Simulation summary

Within scalar-relativistic PBE0, the sulfur–argon neutral-atom pair in isolation (lowest-energy state found, classical scattering from the repulsive branch, as a function of c.m. collision energy) (remark: not checked against measurements) is found to have a cross section for momentum transfer at an energy of 100 eV of 3.35 Å², a cross section for momentum transfer at an energy of 300 eV of 1.93 Å², a cross section for momentum transfer at an energy of 1000 eV of 0.827 Å² and a cross section for momentum transfer at an energy of 3000 eV of 0.355 Å². the gas-phase reaction Ni(CH2CHCH2)2 → Ni(CH2CHCH2) + CH2CHCH2 was studied in ωB97M-V//PBE0-D3(BJ) in PySCF (remark: not checked against measurements; unsure, as CCSD(T) disagrees), where its ΔH_rxn at 298 K equals 307.0 kJ/mol. gaseous TaMe3⁻ (anion of: trimethyltantalum) was studied in ωB97M-V//ωB97X-D3(BJ) (remark: a ground state's spin is unsure), where its ground-state multiplicity equals 2. aqueous-phase Si–O bond cleavage by H2O in a Si(CH3)2F-OSiH3 cluster model of low-k organosilicate glass (in neat water with 3 additional explicit waters, associative route) was studied in PBE0-D3(BJ)/SMD//B3LYP-D4 (remark: this method missed its lab check; in ωB97M-V/SMD it lies below a neighboring minimum, so is no barrier from that side), where its Gibbs free energy of TS2 (Si–O bond cleavage with H transfer) relative to the separated reactants at 25 °C equals 87.5 kJ/mol. Within ωB97M-V//ωB97X-D3(BJ), the gas-phase dissociative ionization e⁻ + Zr(NEt2) → Zr + NEt2⁺ (rearranged) + 2 e⁻ (remark: not checked against measurements; a ground state's spin is unsure; an atom's spin-orbit lowering may be too small) is found to have a thermochemical reaction threshold ΔE(0 K) of 8.46 eV. A ruthenium substitutional on hafnium in baddeleyite-type HfO2 (spin-3/2 center with charge +1 and roughly C1 symmetry) was studied in PBEsol on HSE06 geometries, where its net spin magnetization summed over all Hf sites equals 0.06 electrons, its net spin magnetization summed over all O sites equals 1.02 electrons and its net spin magnetization summed over all Ru sites equals 1.92 electrons. Within r²SCAN, helium interstitial at the I_2 intrinsic stacking fault on the (0001) plane in zinc oxide ZnO [#186] (charge state 0) is found to have a net atomic charge of He from Bader analysis, lowest-energy site in the fault of -0.05 e, a d_NN(He), lowest-energy fault site of 2.052 Å, a QTAIM charge of He at a site remote from the fault of -0.05 e, a shortest bond length of He in the bulk-like region away from the fault of 2.144 Å and a relaxation volume far from the fault of 3.1 Å3. Within rev-vdW-DF2, the reaction SiCl3N(CH3)2* → N(CH3)2* + SiCl3* on Si-terminated TiSi(210) (axes b < c < a) (remark: this method missed its lab check; only an estimate, as no saddle converged) is found to have an E_a from the adsorbed reactant of 0.90 eV and a transition-state energy referenced to the vapor-phase reactant of 0.02 eV. Ni-doped polar orthorhombic ZrO2 (Pca2₁) with Ni on 3.12% of cation sites and charge-compensating vacancies on 1.56% of O sites (cell and ions relaxed to zero stress, single Zr31NiO63 SQS cell, single-domain state, 1 along the long axis, 3 along P measured from the fluorite phase) was studied in r²SCAN (remark: not checked against measurements), where its stress-form piezoelectric constant (e33) equals -1.30 C/m2, its stress-form piezoelectric constant (e31) equals -1.72 C/m2, its stress-form piezoelectric constant (e32) equals -1.75 C/m2, its stress-form piezoelectric constant (e15) equals -0.27 C/m2 and its stress-form piezoelectric constant (e24) equals 0.70 C/m2. H interstitial in low-density amorphous InGaZnO4 (5.24 g/cm³) (mean value over samples) was studied in HSE06 + transition-state theory with r²SCAN prefactors (remark: a learned potential made the glass; the activation energy is too high, to judge by measurements), where its defect diffusivity at 100 °C in charge state +1, as log10(D in cm²/s) equals -18.3, its defect diffusivity at 200 °C in charge state +1, as log10(D in cm²/s) equals -14.9, its defect diffusivity at 300 °C in charge state +1, as log10(D in cm²/s) equals -12.7 and its defect diffusivity at 400 °C in charge state +1, as log10(D in cm²/s) equals -11.1. Within PBE0-D3(BJ)//ωB97X-D3(BJ), the gas-phase dissociative ionization e⁻ + V(O)H3 → V(O)H2⁺ (rearranged) + H + 2 e⁻ (remark: not checked against measurements) is found to have a thermochemical reaction threshold ΔE(0 K) of 9.29 eV. Within RPBE, the hcp Ru(0001) / 2 atomic planes of hcp Ti(0001) / hcp Ru(0001) junction (stacking sequence from the bottom, 16:13:16 surface-cell match, coherency strain at most 1.5%, relative azimuthal rotation of close-packed rows between neighbours 14° then 14°) (remark: the same calculation in r2SCAN missed its lab check; an idealized interface; a layer is distorted or partly rebuilt) is found to have a work of adhesion between the Ti and the upper Ru of 4.30 J m-2. the barium titanium selenide BaTiSe3 [#194] (r2SCAN lattice parameters and atomic positions) was studied in PBEsol + Boltzmann transport with a constant mean free path (remark: not checked against measurements; without dispersion, so weakly bound layers or chains may lie too far apart), where its orbital magnetoresistance with the field perpendicular to the current (three-axis average, field × mean free path = 100 T nm) equals 3.9 %, its orbital magnetoresistance with the field perpendicular to the current (three-axis average, field × mean free path = 1000 T nm) equals 60 %, its longitudinal orbital magnetoresistance Δρ/ρ at Bℓ = 100 T nm, averaged over three axes equals 1.6 % and its longitudinal orbital magnetoresistance Δρ/ρ at Bℓ = 1000 T nm, averaged over three axes equals 17 %. A beryllium substitutional on indium in bixbyite In2O3 [#206] (on In bonded to 6 O at 2.19 Å on average, magnetization 2 μB per cell at charge +1 and 1 μB per cell at charge 0) was studied in HISS (remark: the same atoms are lower as another defect; the host also self-traps holes; from an extrapolated curve; such barriers missed their lab check, and real ones can be far lower), where its ΔE_b for hole capture, q = 0 (classical, from potential energy curves along the configuration coordinate) equals 0.01 eV. Within rev-vdW-DF2//r²SCAN+rVV10, tetrakis(tert-butoxo)hafnium adsorbed on bare TiSi2(001) in the C54 phase (1.57 nm² surface unit cell) (remark: not checked against measurements; the slab has a lower form) is found to have a molecular ΔE_ads (negative for binding) of -3.20 eV. the gas-phase ion-pair formation e⁻ + 2-C4F6 → CF3CCCF2⁺ + F⁻ + e⁻ (parent molecule: hexafluoro-2-butyne) was studied in CCSD(T)//ωB97X-D3(BJ) (remark: not checked against measurements), where its thermochemical reaction threshold ΔE(0 K) equals 10.25 eV. Within r²SCAN+rVV10, the reaction [C2H5O]* + Hf(NMe2)4 → NMe2* + [C2H5O]Hf(NMe2)3 (Hf(NMe2)4 = tetrakis(dimethylamido)hafnium) at a full inhibitor layer of ethanol (bound by EtOH → C2H5O* + ½ H2; 5.9 per nm²), less one molecule per cell, on clean Mo(110) surface (1.54 nm² surface unit cell) (remark: the reference layer relaxed to a lower form) is found to have a Bader charge on the reacting Mo atom in the transition state of 0.40 e, a Bader charge on the reacting O atom in the transition state of -1.23 e, a Bader charge on the reacting Hf atom in the transition state of 2.47 e and a Bader charge on the reacting N atom in the transition state of -1.19 e. Within HISS + transition-state theory with a kT/h prefactor, host-network oxygen near the interface of a-In3GaZn2O8 covered by a-HfO2 (1.7 Å into the amorphous In3GaZn2O8 from interface 1, total charge +1, reaction: O-H → H on another O, sought towards the channel's middle) (remark: one path at one site in one model; the products have a lower arrangement; not checked against measurements) is found to have a log10 of the reverse-reaction rate per second with zero-point vibrational energy correction, 125 °C of 8.0 and a log10 of the reverse-reaction rate per second with zero-point vibrational energy correction, 400 °C of 10.3. Within transition-state theory on rev-vdW-DF2//r²SCAN+rVV10, the reaction Al(iBu)3 → Al(iBu)2* + iBu* (Al(iBu)3 = triisobutylaluminium) on clean W(110) surface (at a gas pressure of 10 Pa, in a 1.48 nm² simulation cell) (remark: this method missed its lab check on sticking probabilities) is found to have a log10 of the site-normalized net reaction rate in s⁻¹ at 150 °C, with competing channels neglected of 4.3, a log10 of the site-normalized net reaction rate in s⁻¹ at 250 °C, with competing channels neglected of 4.2, a log10 of the site-normalized net reaction rate in s⁻¹ at 350 °C, with competing channels neglected of 4.2 and a log10 of the site-normalized net reaction rate in s⁻¹ at 450 °C, with competing channels neglected of 4.1. Within r²SCAN+rVV10, acetic acid adsorbed on a free monolayer of WSe2 (0.66 intact molecules per nm²) (remark: not checked against measurements) is found to have an electronic adsorption energy ΔE_ads, exothermic negative of -0.31 eV. Within PBEsol on r²SCAN+rVV10 geometries, a free-standing (-101) film of 16 cation layers cut from monoclinic (P21/c) ZrO2 (bare) (remark: not checked against measurements) is found to have a surface energy (mean of both faces) of 1.34 J m-2, a ΔE_tot w.r.t. the bulk P21/c phase of 184.9 meV per cation and an absolute value of the vacuum-level discontinuity across the film of 0.00 eV. one added water molecule (whole or as two hydroxyls) in amorphous In-Ga-Zn oxide (In:Ga:Zn = 4:2:3) (at a site beside a void where it rests at charge 0 as two hydroxyls, with O bonded to Zn at 2.02 Å, In at 2.18 Å, In at 2.43 Å, and O bonded to Zn at 2.01 Å, Zn at 2.07 Å, In at 2.42 Å) was studied in HISS (remark: a learned potential made the glass; not checked against measurements, and a related check on crystals missed; one site in one model), where its energy of the dissociated state (two OH groups) relative to the molecular state equals -0.31 eV. Within ωB97M-V//ωB97X-D3(BJ), gaseous Cu(O2CH)2 (name: bis(formato)copper) (remark: not checked against measurements; spin-contaminated) is found to have an IE_v of 10.61 eV. A ruthenium substitutional on zirconium in zirconium nitride ZrN [#225] (chemical-potential range limited by precipitation of the pure elements or by vacancies forming spontaneously, without other compounds as competing phases) was studied in RPBE on r²SCAN geometries (remark: not checked against measurements), where its solution energy of Ru under Zr-rich conditions, relative to bulk Ru equals 4.15 eV and its solution energy of Ru under N-rich conditions, relative to bulk Ru equals 2.18 eV. the reaction Ir(acac)3(g) + 9/2 Zn(C2H5)2(g) → Ir(s) + 9/2 Zn(g) + 27/2 C2H4(g) + 6 CO(g) + 6 H2(g) (acac: acetylacetonate) was studied in rev-vdW-DF2 (remark: this method missed its lab check, putting depositions too far uphill), where its reaction energy (electronic) equals 19.12 eV, its ΔG at 200 °C with each gas at 1 bar equals 0.43 eV, its ΔG at 300 °C with each gas at 1 bar equals -2.97 eV and its ΔG at 400 °C with each gas at 1 bar equals -6.34 eV. Within r²SCAN on HSE06 geometries, a boron substitutional on silicon neighboring a boron substitutional on silicon in beta-Si3N4 (charge -1, spin 1/2, about Cs symmetry, nucleus: B with 4 N at 1.56 to 1.73 Å, part of the defect, 1.73 Å from the atom with the most spin) is found to have a nuclear quadrupole coupling constant of ¹¹B of 0.78 MHz and a ∫(ρ↑ − ρ↓) dV over the atom's Voronoi cell of -0.014 electrons. Within HSE06, O-deficient, Al-doped monoclinic ZrO2 (P21/c), 18.8% of cation sites holding Al and 4.69% of O sites empty for charge neutrality (cell and ions relaxed to zero stress, single Zr26Al6O61 SQS cell) (remark: not checked against measurements) is found to have a calculated bandgap (counting any defect levels) of 5.30 eV. Within ωB97M-V//ωB97X-D3(BJ), the pre-reaction complex of the gas-phase protolysis ScBr3 + N2H4 → Sc(NH2NH)Br2 + HBr (S = 0) (remark: not checked against measurements) is found to have a H − H(separated reactants) at 298 K of -161.0 kJ/mol. Within B2GP-PLYP-D3(BJ)//ωB97X-D3(BJ), the gas-phase dissociation MoO2(Me-amd)2 → MoO(Me-amd)2 + O (Me-amd: N,N'-dimethylacetamidinato) (remark: not checked against measurements) is found to have a bond dissociation energy at 0 K of 5.40 eV. an O vacancy near the interface between amorphous HfO2 and monolayer MoS2, HfO2 on top (1.1 Å into the amorphous HfO2 from interface 1, total charge +2, reaction: H in the O vacancy + H on a nearby anion → the vacancy + H2) was studied in HISS + transition-state theory with a kT/h prefactor (remark: one path at one site in one model; may include a change elsewhere in the stack; not checked against measurements), where its log10 of the reverse-reaction rate per second with zero-point vibrational energy correction, 125 °C equals -2.3 and its log10 of the reverse-reaction rate per second with zero-point vibrational energy correction, 400 °C equals 4.1. the gas-phase dissociative ionization e⁻ + Mo(NtBu)2 → Mo(NtBu)⁺ + NtBu + 2 e⁻ was studied in ωB97M-V//ωB97X-D3(BJ) (remark: not checked against measurements; a ground state's spin is unsure), where its thermochemical reaction threshold ΔE(0 K) equals 10.54 eV. the gas-phase silylation Nb(CH3)3Cl2 + SiH4 → Nb(SiH3)(CH3)3Cl + HCl was studied in PBE0-D3(BJ)//ωB97X-D3(BJ) (remark: not checked against measurements), where its heat of reaction ΔH at 298 K equals 148.5 kJ/mol.